Formula, Space group, Method, Result
BeAl2SiAs4, I-42m, GGA-PBEsol, average volume per atom 20.8 Å³/atom
La2AgCuSi2, P-6m2, WC, electronic DOS in a window of about ±0.2 eV centered on the Fermi energy 0.425 states/eV per atom
Ag2CdGeTe4, I-42m, PET-OMAD-S+D3(BJ) (machine-learned potential), heat of formation 0.01 eV/atom
Ba5TeSe4, Immm, GGA-PBEsol, average volume per atom 36.4 Å³/atom